Simulation summary

compound  symmetry  case  method  remark  result
ScAsSe  Pnma  (001) surface, 13.6 Å film  HSE06 hybrid DFT  -  calculated minimum direct band gap 1.125 eV
CuFeTa4  P4/mcc  chromium atom occupying an iron lattice site (Cr_Fe), substitution level 1/4  WC  doubtful: it includes the strain energy of another functional's geometry  substitution energy E_sub 0.91 eV
ZnCd2MgSe4  P3m1  (11-20) surface plane, d_slab = 8.4 Å  HSE06 hybrid DFT  -  surface energy σ 0.29 J/m2
W2SeTe3  Cm  sheet, 2 layers  HSEsol  doubtful  electron affinity 3.45 eV